Calculated properties

- Zr3W3N4 [C2], (100) face, film thickness 3.9 Å: HSE12s calculated bandgap energy 0.00 eV
- BaAg2GaSn [P4/nmm]: HSE06 hybrid DFT calculated bandgap energy 0.00 eV
- Y5ZrSb6 [C2/m], (010) face, film thickness 6.4 Å: rev-vdW-DF2 calculated bandgap energy 0.00 eV
- HfV6Ge6 [P6/mmm], (10-11) face, film thickness 7.8 Å: DFT (PBEsol) calculated bandgap energy 0.00 eV
- MgZn2S3 [I-4m2]: r²SCAN+D4 calculated bandgap energy 3.12 eV
- TiRhP [P-62m], (10-10) surface, 5.4 Å film: MS-PBEl (remark: doubtful: the cell's symmetry or starting geometry may have kept it from a lower structure) calculated bandgap energy 0.00 eV
- CaSc4Ga5 [P4/mmm], (110) surface, 9.5 Å film: HSE06 hybrid DFT calculated bandgap energy 0.00 eV
- In4PAs2Sb [I-42m]: HISS calculated bandgap energy 0.77 eV
- Nb (niobium), (001)-oriented slab, ca. 14 Å thick: HSE12 calculated bandgap energy 0.00 eV
- CaZnW2O8 [I-4]: HSE06 hybrid DFT calculated bandgap energy 4.27 eV
- Cd2Hg2ZnS5 [Cm], (010) face, film thickness 6.1 Å: HSE12s calculated bandgap energy 2.41 eV
- Ni2AgSn, (100) film, about 9 Å thick ({0001} on the underlying hexagonal axes), with Bi for the outermost Sn: HSE12 calculated bandgap energy 0.00 eV
- CsVSe2 [C2/c], (001) face, film thickness 10.6 Å: HSE06 hybrid DFT (remark: doubtful: the run may have ended in a false, metastable or unconverged electronic or spin state) calculated bandgap energy 1.48 eV
- WVO4 [P-421m]: DFT (PBEsol) calculated bandgap energy 0.00 eV
- HgZn2S3 [R3m], (11-20) face, film thickness 3.9 Å: HSEsol calculated bandgap energy 3.26 eV
- Y6CuSe3S2 [C2/m]: HSE06 hybrid DFT calculated bandgap energy 0.00 eV